Computed values

With rev-vdW-DF2, we obtain for the SiH3SiHSiH2* fragmentation step giving SiH2SiH* + SiH3* on a CoSi2(110) slab with an Co/Si mixed termination (remark: this method missed its lab check; the saddle is mainly another motion than the bond's breaking) an activation barrier from the adsorbed reactant of 0.06 eV.
With r²SCAN+rVV10, we obtain for the polar Pca2₁ phase of ZrO2 with 3.12 cat.% Mg and 6.25 cat.% Ta (zero stress, single Zr29Ta2MgO64 SQS cell, homogeneous polarization switching with polar and spacer layers interchanged) (remark: not checked against measurements; the band's highest image may be no saddle; another path to the same state is lower) a switching barrier of 89.2 meV per formula unit.
Calculations on an O atom (in C2H3O2; bonded to C, and to La of the surface; accepting an H bond from O; one of 2 alike) of reacted acetic acid (split into C2H3O2 (on La) and H (on O)) on hydroxylated hexagonal La2O3(0001) (10.0 OH/nm²) (θ = 0.83 nm⁻²) with r²SCAN ΔSCF on r²SCAN+rVV10 geometries (remark: its lab check passed, but had no case like this; one of several forms of this termination; the surface is metastable, as it has a lower form; other products may be lower; a little less sure, as it converged slowly) yield a core-level O 1s binding energy (from the vacuum level of the adsorbate-free surface, calibrated to one measured line) of 535.35 eV.
With LAK on r²SCAN geometries, we obtain for an In atom (bonded to 6 O at 2.11 to 2.34 Å) in amorphous oxide of In and Ga in the atomic ratio 3:1 (quenched structure 8, no defects) (remark: such values missed their lab check, which had only other elements; a learned potential made the glass) a quadrupole coupling C_Q of ¹¹⁵In of 185 MHz.
Calculations on an O atom (bonded to 2 In and 1 Zn; 3.53 Å from the defect) at an O vacancy (charge 0; the missing O was bonded to 1 Ga and 2 Zn; nearest metals Zn at 1.6 Å, Ga at 1.6 Å, Zn at 2.1 Å, Zn at 3.3 Å and Ga at 3.3 Å) in amorphous In-Ga-Zn-O (In:Ga:Zn = 1:1:2) with r²SCAN (remark: such values missed their lab check; a learned potential made the glass; includes a lasting rearrangement of the glass) yield a quadrupole coupling C_Q of ¹⁷O of 5.47 MHz and a field-gradient asymmetry η of 0.47.
Calculations on the Be(C)–Si(C) center in C (space group Fd-3m) (charge -1, spin 1/2, about C3v symmetry, nucleus: C with 4 C at 1.54 to 1.56 Å, 4.23 Å from the atom with the most spin, mean of 3 alike) with r²SCAN on HSE06 geometries yield a net spin on the atom (in its Voronoi cell) of 0.004 electrons.
Calculations on an O atom (bonded to 3 Ga at 1.88 to 1.94 Å) in amorphous Ga-Zn oxide (Ga:Zn = 2:1) (defect-free, quenched sample 6) with LAK on r²SCAN geometries (remark: such values missed their lab check; a learned potential made the glass) yield a quadrupole coupling C_Q of ¹⁷O of 5.54 MHz.
Calculations on La–vacancy pair on the Si sublattice in LaSi2 (space group I41/amd) with r²SCAN (remark: not checked against measurements; uses lower magnetic states in which it wasn't relaxed) yield a migration volume (along c) of 16.5 Å³, a Vineyard attempt frequency (along c) of 6.8 THz and a magnitude of the saddle's imaginary frequency (along c) of 1.4 THz.
Calculations on the C(O)–Fe(Ga) center in beta-Ga2O3 (space group C2/m) (charge +3, spin 2, on the Ga site with 6 O at a mean 2.00 Å and the O site with 3 Ga at a mean 1.87 Å, about Cs symmetry, nucleus: Fe with 3 O at 1.97 to 2.15 Å and 1 C at 2.49 Å, part of the defect and with the most spin) with DD-PBE0 on HSE06 geometries yield a net spin on the atom (in its Voronoi cell) of 3.680 electrons.
With HSE06 on r²SCAN geometries, we obtain for an O atom (bonded to 4 In; 3.56 Å from the defect) at an O vacancy (charge +2; the missing O was bonded to 3 In; nearest metals In at 2.0 Å, In at 2.0 Å, In at 2.2 Å, In at 3.4 Å and In at 3.4 Å) in amorphous oxide of In and Zn in the atomic ratio 2:1 (remark: such values missed their lab check; a learned potential made the glass; the sign means little, as η is near 1) a quadrupole coupling C_Q of ¹⁷O of 1.65 MHz.
Calculations on the gas-phase insertion Al(CH3CH(CH3)O)(CH3)2 + GeH2 → Al(CH3CH(CH3)O)(GeH2CH3)(CH3) with ωB97M-V//ωB97X-D3(BJ) yield a reaction enthalpy at 298 K of -155.6 kJ/mol, a Gibbs energy of reaction at 100 °C and 1 bar of -90.8 kJ/mol, a Gibbs energy of reaction at 200 °C and 1 bar of -73.2 kJ/mol, a Gibbs energy of reaction at 300 °C and 1 bar of -55.6 kJ/mol and a Gibbs energy of reaction at 400 °C and 1 bar of -38.1 kJ/mol.
With r²SCAN on HSE06 geometries, we obtain for a vanadium interstitial in Ge (at the measured lattice, charge +1, spin 2, about Td symmetry, nucleus: Ge with 4 Ge at 2.45 Å, 4.71 Å from the atom with the most spin, mean of 12 alike) (remark: a mean over unlike nuclei or directions) a net spin on the atom (in its Voronoi cell) of 0.004 electrons.
Calculations on gaseous SnH(NH2)3 (name: triamidohydridotin) with binary-encounter-Bethe (BEB) theory on G0W0 levels//ωB97X-D3(BJ) (remark: this method missed its lab check) yield a peak total electron-impact ionization cross section of 12.9 Å².
With r²SCAN ΔSCF, we obtain for the Sc(Al)–v(N) center in AlN (charge +3, atom: Sc with 4 N at 2.00 to 2.86 Å, part of the defect) (remark: such values missed their lab check, which had only other elements) a core-level Sc 2p binding-energy shift (relative to Sc on Al's site at charge 0) of 2.30 eV, an initial-state part of the Sc 2p shift (relative to Sc on Al's site at charge 0) of 2.63 eV and a final-state (screening) part of the Sc 2p shift (relative to Sc on Al's site at charge 0) of -0.33 eV.
Calculations on the reaction Al(CH3CH(CH2)CH3)Cl* → AlCl* + CH3CH(CH2)CH3* on Al/Cu-terminated θ-CuAl2(101) with rev-vdW-DF2 yield a Al-C distance in the transition state (breaking bond) of 2.48 Å, a magnitude of the transition state's imaginary frequency (rigid slab) of 61 cm-1, a net Bader charge on the adsorbate in the transition state of -0.22 e and a zero-point correction to the forward barrier of -0.02 eV.
Calculations on the reaction Al(CH3CH(CH2)CH3)(dmap)* → Al(CH3CH(CH2)CH3)* + dmap* on Al-terminated NiAl(100) (dmap: 1-dimethylamino-2-propoxide) with optB88-vdW//rev-vdW-DF2 (remark: this method puts whole depositions too far uphill) yield a reaction energy (each species adsorbed separately) of -0.30 eV.